MnGe2F6 in P21/c, at 300 K; r2SCAN+U; intragrain lattice thermal conductivity along a for a grain size of 100 nm: 0.95 W/m-K; phonon thermal conductivity in the b direction inside one 100 nm grain: 0.63 W/m-K; κL along c in a single 100 nm grain: 1.3 W/m-K
Cr2 O5 Ti1 in Cmcm, no. 63, at a temperature of 600 K; r2SCAN+U; intragrain lattice thermal conductivity along a for a grain size of 100 nm: 8.4 W/m-K; phonon thermal conductivity in the b direction inside one 100 nm grain: 7.5 W/m-K; κL along c in a single 100 nm grain: 8.7 W/m-K